DFT results

Q: What does HSE06 give for Pt substituting for Ag (site 1 of 2) in Fr2Ag2HfSe4 (C2) (1 in 8) (remark: doubtful)?
A: The calculated widest gap near the Fermi level is 1.286 eV.

Q: What does PBEsol+SOC give for Ga incorporated on the Ni sublattice in NiTa2O6 (nickel tantalate) (P4_2/mnm) (1 in 4)?
A: The net spin moment of the cell is 4.995 μB, the largest spin moment on one atom is 1.374 μB and the largest orbital moment on one atom, in size is 0.127 μB.

Task: estimate the LDA result for BaRh4Sn6 (I-42m).
Answer: density of states within about 0.4 eV of the Fermi level 0.338 states/eV per atom

Task: estimate the r2SCAN+SOC result for Cu incorporated on the Au sublattice in Pd2AuGa2 (P4/mbm) (1 in 6) (remark: doubtful: it includes the strain energy of another functional's geometry).
Answer: substitution energy 0.35 eV